DFT results

## triclinic La₄Sc₄PS₁₀Cl (space group P1)
r2SCAN results
cell volume per atom: 23 Å^3/atom

## Sc4Ge3 (space group I-43d)
r2SCAN+rVV10 results
cell volume per atom: 20 Å^3/atom

## Zr2N3H2 (space group R-3m)
rev-vdW-DF2 results
cell volume per atom: 10 Å^3/atom

## orthorhombic Zr-Nb-In compound ZrNb₃In₁₀ (space group Amm2)
r2SCAN results
cell volume per atom: 22 Å^3/atom